With B2GP-PLYP-D3(BJ)//ωB97X-D3(BJ), we obtain for the gas-phase dissociative ionization e⁻ + BBr3(NHMe2) → BBr2(NHMe2)⁺ + Br + 2 e⁻ (remark: not checked against measurements) an E_th (thermochemical, 0 K) of 9.36 eV.
Calculations on the band of the Hf-O stretch of OH bonded to Hf (mixed with the bend of OH bonded to Hf; 2 modes per cell) at the reacting site after the step Hf-O-H* + Zr(NMe2)4 → Hf-O-Zr(NMe2)3* + HNMe2 (earlier: HfCl4 binds at O-H and loses Cl as HCl, then H2O replaces the grafted group's Cl with OH, releasing HCl (three times)) on α-cristobalite SiO₂(101) surface with 4.9 single silanol groups per nm² (cell covering 1.6 square nanometres) with r²SCAN+rVV10 (remark: the product may have lower forms; less sure, as it couples to atoms that were held) yield a proportion of the band due to the named motion of 44 %.
Calculations on zinc-site manganese in ZnMgO₂ (Pmc2₁) (ordered alloy) with DD-RSH-CAM (remark: less sure for a partly filled d or f shell; the host's gap may be too wide; this method missed its lab check) yield a double donor level (+2/+1) above E_v of 0.74 eV, a double donor level (+2/+1) below E_c of 5.00 eV, a donor level (+1/0) above E_v of 2.36 eV and a donor ionization energy (+1/0) of 3.37 eV.
With LDA, we obtain for Ruddlesden-Popper Ba5Zr4O13 (stress-free, space group C2/c, the ideal Ruddlesden-Popper cell's axes a ≤ b, single domain at 0 K and fixed strain) (remark: its symmetry isn't settled) a lowest principal value of the static dielectric constant κ of 31.1, a middle eigenvalue of ε_static of 42.2 and a static relative permittivity ε_r (maximum principal value) of 52.4.
Calculations on a single Pb atom adsorbed on Nb(110) with transition-state theory on PBEsol with r²SCAN+rVV10's prefactor (remark: the same calculation in r2SCAN+rVV10 missed its lab check on barriers) yield a jump rate per path along the easiest diffusion direction at 25 °C of 4.7e+08 s⁻¹, a jump rate per path along the easiest diffusion direction at 100 °C of 2.1e+09 s⁻¹, a jump rate per path along the easiest diffusion direction at 250 °C of 1.2e+10 s⁻¹ and a jump rate per path along the easiest diffusion direction at 400 °C of 3e+10 s⁻¹.
With DD-PBE0 on HSE06 geometries, we obtain for F on O's site next to Hf on Zr's site in monoclinic ZrO2 (P21/c) (charge 0, spin 1/2, on the O site with 3 Zr at a mean 2.09 Å, about C1 symmetry, nucleus: Zr with 7 O at 2.07 to 2.26 Å, 3.39 Å from the atom with the most spin) (remark: hardly checked against measurements for such a metal; the orbital term is left out, and may be large; the isotropic part lacks core polarization) a b(⁹¹Zr) (axial hf coupling, A∥ = a + 2b) of 1.09 MHz.
Calculations on substitutional beryllium in diamond cubic silicon (charge -1, spin 1/2, about Cs symmetry, nucleus: Be with 4 Si at 2.20 to 2.33 Å, part of the defect, 2.33 Å from the atom with the most spin) with DD-PBE0 on HSE06 geometries (remark: probably depends on the cell's size) yield an isotropic hyperfine coupling constant for ⁹Be of -1.62 MHz, an axial component b of the beryllium-9 hyperfine tensor (A∥ = A_iso + 2b) of -1.36 MHz, a ⁹Be quadrupole coupling constant of 0.59 MHz and a spin-up minus spin-down electron count in the atom's Voronoi cell of 0.093 electrons.
Calculations on potassium diffusion via vacancies in zirconium disilicide (Cmcm) (substitutional on the Si site, bound to V_Si, lattice parameters c < a < b) with RPBE on r²SCAN geometries (remark: the same calculation in r2SCAN missed its lab check) yield an E_a for diffusion at constant c_v of 0.75 eV.
Calculations on the reaction Co(acac)2* → Co(CH3C(O)CHC(CH2)O)(acac)* + H* on Co/Si-terminated CoSi(100) precovered with 20.5 Co per nm² (1.56 nm² cell, acac: acetylacetonate) with rev-vdW-DF2 yield a length of the breaking C-H bond in the transition state of 1.48 Å, a rigid-slab imaginary frequency at the first-order saddle point, given as a positive number of 822 cm^-1, a net atomic Bader charges summed over the adsorbate in the transition state of -1.48 e and a change in forward activation energy on including zero-point energy of -0.16 eV.
Calculations on an O atom (bonded to 3 Ga; 3.11 Å from the defect) at an O vacancy holding one H (charge -1; as H on metal; the missing O was bonded to 1 In and 2 Ga; nearest metals Ga at 1.3 Å, Ga at 2.0 Å, In at 2.2 Å, Ga at 3.5 Å and Ga at 3.6 Å) in amorphous In-Ga oxide (In:Ga = 1:5) with r2SCAN (remark: not checked against measurements; a learned potential made the glass; metals trap two of the electrons, and in HSE06 such forms are almost never as stable as charge +1; without the cell's charged background, about 0.2 eV higher per unit of positive charge; with the core hole its sign may differ) yield an O 1s XPS binding energy shift (initial-state approximation) referenced to the mean of all O sites in the defect-free film of -0.03 eV and an initial-state oxygen 1s core-electron binding energy minus that of the same atom without the defect of -0.09 eV.
With LAK on r²SCAN geometries, we obtain for an O atom (bonded to 2 Ga and 1 Zn at 1.83 to 1.99 Å) in amorphous In-Ga-Zn oxide (In:Ga:Zn = 1:2:1) (defect-free, quenched sample 6) (remark: such values missed their lab check; a learned potential made the glass) a nuclear quadrupole coupling constant C_Q of ¹⁷O of -4.65 MHz.
Calculations on thermal ALD of Cu on Cu(111) from Cu(hfac)(vtms), then H2O2 (doses: 10 Pa for 2 s then 100 Pa for 10 s, with 5 s purges, hfac: hexafluoroacetylacetonate, vtms: vinyltrimethylsilane, SiC5H12) with a mean-field microkinetic model on RPBE//rev-vdW-DF2 (worse than guessing on published processes) (remark: this model missed its lab check; a ligand's loss in the gas isn't simulated, so a lack of growth or a window may be false; the model has no sink for the precursor's carbon, so any that stays limits growth; saturation is unsure, as dense layers rebuild the surface; no growth of Cu; that may be false, as this functional puts deposition too far uphill) yield a net Cu GPC at 100 °C of 0.00 atoms/nm² and a net Cu GPC at 400 °C of 0.00 atoms/nm².
With transition-state theory on r²SCAN+rVV10, we obtain for the reaction N-H* + SiMe2Cl2 → N-SiMe2Cl* + HCl (first ligand exchange) on β-Si₃N₄(0001) with respective NH₂ and NH surface densities of 6.0 and 6.0 nm⁻² (calculated in a cell of 1.50 square nanometers) (remark: this method missed its lab check on barriers) a log10 of the number of barrier crossings per second per free site from the gas at 1 Torr and 100 °C of -4.8, a log10 of the number of barrier crossings per second per free site from the gas at 1 Torr and 200 °C of -3.9, a log10 of the number of barrier crossings per second per free site from the gas at 1 Torr and 300 °C of -3.3, a log10 of the number of barrier crossings per second per free site from the gas at 1 Torr and 400 °C of -2.9, a log10 of the rate constant (s⁻¹) for reaction from the adsorbed state at 100 °C of 2.1 and a log10 of the rate constant (s⁻¹) for reaction from the adsorbed state at 200 °C of 4.1.
Calculations on the reaction O-H* + Si2Cl6 → O-Si(SiCl3)Cl2* + HCl (first ligand exchange; SiCl3 = trichlorosilyl) on GaN(0001) with OH on 75% and H₂O on 25% of the top-layer Ga atoms (cell cross-section 1.05 nm² parallel to the surface) with transition-state theory on RPBE//r²SCAN+rVV10 (remark: r2SCAN+rVV10 missed its lab check on barriers; the polar slab has an unscreened field) yield a log10 of the number of barrier crossings per second per free site from the gas at 1 Torr, 100 °C of -20.1, a log10 of the number of barrier crossings per second per free site from the gas at 1 Torr, 200 °C of -16.0, a log10 of the number of barrier crossings per second per free site from the gas at 1 Torr, 300 °C of -13.3 and a log10 of the number of barrier crossings per second per free site from the gas at 1 Torr, 400 °C of -11.3.
With optB88-vdW//rev-vdW-DF2, we obtain for the SiH₃CH₃* → SiH₂CH₃* + H* elementary reaction on Si-terminated PtSi ((011) facet, axes b < a < c) with an Cl precoverage of 6.3 per nm² (1.58 nm² of surface per periodic cell) (remark: not checked against measurements; the surface itself rearranges) a reaction energy E_rxn, non-interacting separate adsorbates of 0.05 eV.
Calculations on the etch step *OH + *OH → *O + H2O(g) (H2O forming from OH and a neighbouring OH; once the site has reacted with 2 HCl) on In₂O₃(111) (bixbyite, Ia-3, clean surface) (computational cell spanning 1.78 nm² in the surface plane) with HSE06-D3(BJ)//r²SCAN+rVV10 (remark: not checked against measurements; a better way to the gas may need less; the product is barely a minimum) yield an E_des of the gaseous product of 1.16 eV.